Compound, Space group, Theory, Result
BaPdTeO6, P312, r²SCAN, mean on site force constant (Ba) 86 N/m; mean on site force constant (Pd) 610 N/m; mean on site force constant (Te) 683 N/m; mean on site force constant (O) 227 N/m
ScNb3(PO4)6, "R3, rhombohedral", r²SCAN, mean on site force constant (Sc) 280 N/m; mean on site force constant (Nb) 566 N/m; mean on site force constant (P) 993 N/m; mean on site force constant (O) 359 N/m
MgMoO4, "Cmcm, orthorhombic", r²SCAN, mean on site force constant (Mg) 141 N/m; mean on site force constant (Mo) 986 N/m; mean on site force constant (O) 274 N/m
TlErTe2, "R-3m, rhombohedral", r2SCAN+rVV10, mean on site force constant (Tl) 25 N/m; mean on site force constant (Er) 96 N/m; mean on site force constant (Te) 76 N/m
Ba2MgH6, "P-3m1, trigonal", r²SCAN, mean on site force constant (Ba) 82 N/m; mean on site force constant (Mg) 121 N/m; mean on site force constant (H) 43 N/m
BaGeB2Se6, P1, r²SCAN, mean on site force constant (Ba) 39 N/m; mean on site force constant (Ge) 219 N/m; mean on site force constant (B) 193 N/m; mean on site force constant (Se) 149 N/m
Zn2NiSeO6, C2/c, r2SCAN+U, mean on site force constant (Zn) 179 N/m; mean on site force constant (Ni) 232 N/m; mean on site force constant (Se) 621 N/m; mean on site force constant (O) 245 N/m
szomolnokite (FeSO4·H2O), "C2/c, monoclinic", r2SCAN+U, mean on site force constant (Fe) 167 N/m; mean on site force constant (H) 259 N/m; mean on site force constant (S) 1231 N/m; mean on site force constant (O) 406 N/m
AgHg2PO4, Pbam, r²SCAN, mean on site force constant (Ag) 69 N/m; mean on site force constant (Hg) 132 N/m; mean on site force constant (P) 908 N/m; mean on site force constant (O) 301 N/m
MgFeCrO4, "Imma, orthorhombic", r2SCAN+U, mean on site force constant (Mg) 194 N/m; mean on site force constant (Fe) 249 N/m; mean on site force constant (Cr) 361 N/m; mean on site force constant (O) 219 N/m
Mg15ZnO16, "P4/mmm, tetragonal", r²SCAN, mean on site force constant (Mg) 192 N/m; mean on site force constant (Zn) 154 N/m; mean on site force constant (O) 198 N/m
Ag2WS4, "P-42m, tetragonal", r2SCAN+rVV10, mean on site force constant (Ag) 72 N/m; mean on site force constant (W) 487 N/m; mean on site force constant (S) 161 N/m
rock-salt CaS, "Fm-3m, cubic", r²SCAN, mean on site force constant (Ca) 90 N/m; mean on site force constant (S) 93 N/m
CaRuO3, "Cmcm, orthorhombic", r²SCAN, mean on site force constant (Ca) 130 N/m; mean on site force constant (Ru) 456 N/m; mean on site force constant (O) 195 N/m
Ba2NdRuO6, "C2/m, monoclinic", r²SCAN, mean on site force constant (Ba) 78 N/m; mean on site force constant (Nd) 244 N/m; mean on site force constant (Ru) 538 N/m; mean on site force constant (O) 158 N/m
SmZn12, "I4/mmm, tetragonal", r²SCAN, mean on site force constant (Sm) 122 N/m; mean on site force constant (Zn) 81 N/m
Sc4O, Cmce, r²SCAN, mean on site force constant (Sc) 106 N/m; mean on site force constant (O) 108 N/m
InNbO4, P2/c, r²SCAN, mean on site force constant (In) 248 N/m; mean on site force constant (Nb) 492 N/m; mean on site force constant (O) 218 N/m
HfZr2Se6, P-3m1, r2SCAN+rVV10, mean on site force constant (Hf) 150 N/m; mean on site force constant (Zr) 145 N/m; mean on site force constant (Se) 115 N/m
genthelvite (Zn4Be3Si3O12S), -, r²SCAN, mean on site force constant (Zn) 165 N/m; mean on site force constant (Be) 265 N/m; mean on site force constant (Si) 759 N/m; mean on site force constant (O) 340 N/m; mean on site force constant (S) 153 N/m
Gd2BiO2, I4/mmm, r²SCAN, mean on site force constant (Gd) 195 N/m; mean on site force constant (Bi) 56 N/m; mean on site force constant (O) 174 N/m
C8H22Al2F2N2O8P2, "P-1, triclinic", r2SCAN+rVV10, mean on site force constant (F) 163 N/m
GaO, P41212, r²SCAN, mean on site force constant (Ga) 282 N/m; mean on site force constant (O) 246 N/m
Ta2Ni3S8, Pbam, r²SCAN, mean on site force constant (Ni) 210 N/m; mean on site force constant (Ta) 331 N/m; mean on site force constant (S) 179 N/m
C14H10O6U, "C2/m, monoclinic", r2SCAN+rVV10, mean on site force constant (U) 776 N/m; mean on site force constant (H) 230 N/m; mean on site force constant (C) 799 N/m; mean on site force constant (O) 351 N/m
Sc5Te3, P63/mcm, r²SCAN, mean on site force constant (Sc) 92 N/m; mean on site force constant (Te) 124 N/m
Sr2Fe2OS2F2, "I4/mmm, tetragonal", r²SCAN, mean on site force constant (Sr) 106 N/m; mean on site force constant (Fe) 105 N/m; mean on site force constant (O) 146 N/m; mean on site force constant (S) 89 N/m; mean on site force constant (F) 83 N/m
NiPS3, R-3, r2SCAN+rVV10, mean on site force constant (Ni) 95 N/m; mean on site force constant (P) 376 N/m; mean on site force constant (S) 160 N/m
Na4Ag2AsP, "Amm2, orthorhombic", r²SCAN, mean on site force constant (Na) 28 N/m; mean on site force constant (Ag) 94 N/m; mean on site force constant (As) 96 N/m; mean on site force constant (P) 96 N/m
MgTiIrGa, F-43m, r²SCAN, mean on site force constant (Mg) 134 N/m; mean on site force constant (Ti) 169 N/m; mean on site force constant (Ir) 113 N/m; mean on site force constant (Ga) 106 N/m
La5Mo4O16, "P1, triclinic", r2SCAN+U, mean on site force constant (La) 165 N/m; mean on site force constant (Mo) 480 N/m; mean on site force constant (O) 181 N/m
PrIr2Ge2, "P4/nmm, tetragonal", r²SCAN, mean on site force constant (Pr) 94 N/m; mean on site force constant (Ir) 188 N/m; mean on site force constant (Ge) 174 N/m